Simulation summary

With transition-state theory on rev-vdW-DF2//r2SCAN+rVV10 (no better than guessing on published processes), we obtain for the initial uptake of MoCl5 after the inhibitor C6H6 (100 Pa; a layer with a one-molecule gap in each cell wherever it stays) on bare W(110) versus amorphous Si3N4 with 4.3 NH2 and 4.3 NH per nm² (precursor at 10 Pa) (remark: this method missed its lab check on sticking probabilities; first steps on ideal surfaces, not a film's selectivity; one patch of a glass that a learned potential made; the limits are for a further step that takes 1 s or no time; the slab has a lower form; this approach missed its lab check on selectivity; uptake on Si3N4 may be too high; uptake on W(110) may be too high) a lower bound on log10 of the ratio of uptake rates, W(110) to Si<sub>3</sub>N<sub>4</sub>, at 550 °C of 0.4 and an upper limit of log10(R_W(110)/R_Si<sub>3</sub>N<sub>4</sub>) for uptake at 550 °C of 1.4.